DFT results

crystal & symmetry & functional & result \\
\hline
AuMo₂Ti₃ & P4/mmm, No. 123 & r²SCAN & Drude plasma frequency 4.48 eV; root mean square (RMS) electron velocity on the Fermi surface 3.67 ×10⁵ m/s; λ × ρ0 9.60 ×10⁻¹⁶ Ω m²; lowest Drude plasma frequency 3.43 eV; maximum Drude plasma frequency 4.93 eV; ρ × λ (best axis) 8.02 ×10⁻¹⁶ Ω m² \\
CoHf₆Si₂ & P6̄2m, No. 189 & r²SCAN & Drude plasma frequency 3.71 eV; root mean square (RMS) electron velocity on the Fermi surface 3.39 ×10⁵ m/s; λ × ρ0 12.7 ×10⁻¹⁶ Ω m²; lowest Drude plasma frequency 2.45 eV; maximum Drude plasma frequency 5.41 eV; ρ × λ (best axis) 6.13 ×10⁻¹⁶ Ω m² \\
Zn₁₅Ir & P6̄m2, No. 187 & r²SCAN & Drude plasma frequency 5.83 eV; root mean square (RMS) electron velocity on the Fermi surface 9.36 ×10⁵ m/s; λ × ρ0 14.3 ×10⁻¹⁶ Ω m²; lowest Drude plasma frequency 5.82 eV; maximum Drude plasma frequency 5.84 eV; ρ × λ (best axis) 13.8 ×10⁻¹⁶ Ω m² \\
CoZr₂ & I4/mcm, No. 140 & r²SCAN & Drude plasma frequency 2.61 eV; root mean square (RMS) electron velocity on the Fermi surface 2.38 ×10⁵ m/s; λ × ρ0 18.7 ×10⁻¹⁶ Ω m²; lowest Drude plasma frequency 2.59 eV; maximum Drude plasma frequency 2.64 eV; ρ × λ (best axis) 18.6 ×10⁻¹⁶ Ω m² \\
Cr₃YBa₂O₈ & P4/mmm, No. 123 & r2SCAN+U & Drude plasma frequency 1.17 eV; root mean square (RMS) electron velocity on the Fermi surface 2.42 ×10⁵ m/s; λ × ρ0 102 ×10⁻¹⁶ Ω m²; lowest Drude plasma frequency 0.55 eV; maximum Drude plasma frequency 1.38 eV; ρ × λ (best axis) 71.7 ×10⁻¹⁶ Ω m² \\
RhCu3Al4 & P4/mmm & r²SCAN & Drude plasma frequency 5.66 eV; root mean square (RMS) electron velocity on the Fermi surface 7.04 ×10⁵ m/s; λ × ρ0 12.7 ×10⁻¹⁶ Ω m²; lowest Drude plasma frequency 4.95 eV; maximum Drude plasma frequency 5.98 eV; ρ × λ (best axis) 12.3 ×10⁻¹⁶ Ω m² \\
CoMo₄V₅ & P4/mmm, No. 123 & r²SCAN & Drude plasma frequency 5.46 eV; root mean square (RMS) electron velocity on the Fermi surface 4.46 ×10⁵ m/s; λ × ρ0 8.63 ×10⁻¹⁶ Ω m²; lowest Drude plasma frequency 4.32 eV; maximum Drude plasma frequency 5.95 eV; ρ × λ (best axis) 7.24 ×10⁻¹⁶ Ω m² \\
Mn₂Tl₃LiCl₉ & P3̄m1, No. 164 & r2SCAN+U & Drude plasma frequency 0.89 eV; root mean square (RMS) electron velocity on the Fermi surface 2.42 ×10⁵ m/s; λ × ρ0 156 ×10⁻¹⁶ Ω m²; lowest Drude plasma frequency 0.61 eV; maximum Drude plasma frequency 1.01 eV; ρ × λ (best axis) 126 ×10⁻¹⁶ Ω m² \\
Ni₂Zr₂Ge & C2/c, No. 15 & r²SCAN & Drude plasma frequency 2.87 eV; root mean square (RMS) electron velocity on the Fermi surface 2.44 ×10⁵ m/s; λ × ρ0 15.8 ×10⁻¹⁶ Ω m²; lowest Drude plasma frequency 2.51 eV; maximum Drude plasma frequency 3.31 eV; ρ × λ (best axis) 12.6 ×10⁻¹⁶ Ω m² \\
CuPt₃Sc₃Ge₂ & P6̄2m, No. 189 & r²SCAN & Drude plasma frequency 3.82 eV; root mean square (RMS) electron velocity on the Fermi surface 4.69 ×10⁵ m/s; λ × ρ0 16.6 ×10⁻¹⁶ Ω m²; lowest Drude plasma frequency 2.57 eV; maximum Drude plasma frequency 5.54 eV; ρ × λ (best axis) 8.24 ×10⁻¹⁶ Ω m² \\
Nb₅Ba₂O₉ & P4/mmm, No. 123 & r²SCAN & Drude plasma frequency 3.05 eV; root mean square (RMS) electron velocity on the Fermi surface 5.75 ×10⁵ m/s; λ × ρ0 30.5 ×10⁻¹⁶ Ω m²; lowest Drude plasma frequency 1.18 eV; maximum Drude plasma frequency 3.65 eV; ρ × λ (best axis) 21.6 ×10⁻¹⁶ Ω m² \\
IrMgSi₂ & Cmcm, No. 63 & r²SCAN & Drude plasma frequency 4.60 eV; root mean square (RMS) electron velocity on the Fermi surface 6.94 ×10⁵ m/s; λ × ρ0 17.3 ×10⁻¹⁶ Ω m²; lowest Drude plasma frequency 3.87 eV; maximum Drude plasma frequency 5.28 eV; ρ × λ (best axis) 14.1 ×10⁻¹⁶ Ω m² \\
Pt₉PdTi₂ & P4/mmm, No. 123 & r²SCAN & Drude plasma frequency 4.34 eV; root mean square (RMS) electron velocity on the Fermi surface 3.79 ×10⁵ m/s; λ × ρ0 11.1 ×10⁻¹⁶ Ω m²; lowest Drude plasma frequency 3.18 eV; maximum Drude plasma frequency 4.82 eV; ρ × λ (best axis) 9.30 ×10⁻¹⁶ Ω m² \\
NbZr₃N₃ & Cmcm, No. 63 & r²SCAN & Drude plasma frequency 4.15 eV; root mean square (RMS) electron velocity on the Fermi surface 4.31 ×10⁵ m/s; λ × ρ0 13.8 ×10⁻¹⁶ Ω m²; lowest Drude plasma frequency 3.98 eV; maximum Drude plasma frequency 4.38 eV; ρ × λ (best axis) 13.1 ×10⁻¹⁶ Ω m² \\
AuY₃N & Pm3̄m, No. 221 & r²SCAN & Drude plasma frequency 2.63 eV; root mean square (RMS) electron velocity on the Fermi surface 2.55 ×10⁵ m/s; λ × ρ0 20.6 ×10⁻¹⁶ Ω m²; current spin polarization -39 % \\
MoV₂Ti₆ & P1̄, No. 2 & r²SCAN & Drude plasma frequency 2.25 eV; root mean square (RMS) electron velocity on the Fermi surface 1.71 ×10⁵ m/s; λ × ρ0 18.2 ×10⁻¹⁶ Ω m²; lowest Drude plasma frequency 1.78 eV; maximum Drude plasma frequency 2.76 eV; ρ × λ (best axis) 12.9 ×10⁻¹⁶ Ω m² \\